First-principles data

Compound & Method & Remark & n-type barrier height [eV] & p-type barrier height [eV] \\
\hline
Fm-3m Co2FeGa(110) on I-42d ZnSiAs2(110) & r2SCAN+rVV10 with HSE06 band edges & this method failed a lab check: a barrier's change between two metals on one substrate & 0.685 & 1.01 \\
Zr5Si3 on CdZnTe2(110) & r2SCAN with HSE06 band edges & this method failed a lab check: a barrier's change between two contacts on one III–V crystal; this method failed a lab check: a barrier's change between two nitrides or other such compounds on Si or Ge & 0.239 & 1.24 \\